{"formula": "InGaZnO₄ in the amorphous state", "case": "O vacancy holding one H (charge 0; as H on metal; the missing O was bonded to 1 Ga and 2 Zn; nearest metals Zn at 1.8 Å, Ga at 1.9 Å, Zn at 2.0 Å, Zn at 2.7 Å and Zn at 3.3 Å)", "xc": "DFT-HSE06", "remark": "not checked against measurements; a learned potential made the glass; it may ionize in a larger cell", "E(q) − [E(q+1) + E(q−1)]/2 (positive means charge state q is never stable) [eV]": 0.77}